Computed values

Task: estimate the revTPSS result for tetragonal niobium trialuminide (NbAl3) [No. 139].
Answer: average volume per atom 15.7 Å³/atom

Q: What does DFT (PBEsol) give for monoclinic CdZnW2O8 [No. 3] ((100) biaxial strain, ε = +0.8%)?
A: The theoretical band-gap energy is 2.87 eV.

Q: What does PET-MAD-S 1.6 (machine-learned potential) give for orthorhombic ordered Hf0.25Ti0.75Si2 [No. 21] ((001) biaxial strain, ε = +2%)?
A: The average volume per atom is 14.9 Å³/atom.

Task: estimate the DFT (LDA) result for hexagonal WSbI [No. 187] (remark: doubtful: it includes the strain energy of another functional's geometry).
Answer: enthalpy of formation 0.39 eV per atom

Task: estimate the LAK result for Pb4Ge3Sn [Pmm2].
Answer: average volume per atom 36.2 Å³/atom

Task: estimate the DFT (r2SCAN) result for tetragonal BaTaPO2 [No. 123].
Answer: bulk modulus B0 144 GPa

Q: What does DFT (PBE) give for a freestanding sheet of niobium(IV) selenide (NbSe2) (+1% in-plane uniaxial strain perpendicular to the shortest lattice vector) (remark: without LO-TO splitting)?
A: The highest-frequency Γ mode without LO–TO splitting is 283 cm^-1.

Q: What does PET-OMat-S (machine-learned potential) give for B2 RuZr [No. 221]?
A: The polycrystalline longitudinal sound velocity is 5.619 km/s, the polycrystalline transverse sound velocity is 2.977 km/s and the Debye characteristic temperature from elastic data is 381.6 K.

Task: estimate the HSE06@PBE result for Li2TaSbO6 [R3].
Answer: theoretical band-gap energy 4.96 eV

Q: What does DFT (r2SCAN) give for ZrTi2N3 [P-3m1]?
A: The density of states N(E) averaged over approximately EF ± 0.2 eV is 0.347 states/eV per atom.

Q: What does r²SCAN+D3(BJ)-ATM give for triclinic InAl2Sb3 [No. 1] (uniaxial strain ∥ [001]: +1.5%) (remark: doubtful)?
A: The me* is 0.18 mₑ.

Task: estimate the DFT (PBE) result for rhombohedral Li2MgSi2O6 [No. 148] (at a pressure of 12 GPa).
Answer: average volume per atom 8.2 Å³/atom